reaction Ru(cymene)(tmm)* → Ru(CH2C(CH)CH2)(cymene)* + H* on Ru(0001), cymene: p-cymene, tmm: trimethylenemethane by optB88-vdW//rev-vdW-DF2 (remark: this method puts whole depositions too far uphill) => reaction energy with each species adsorbed separately -2.87 eV
the reaction CHCHC(O)CHCHC* → CCHCHC(O)CHC* + H* on Mo(110) by rev-vdW-DF2 (remark: not checked against measurements) => reaction energy with each species adsorbed separately -0.22 eV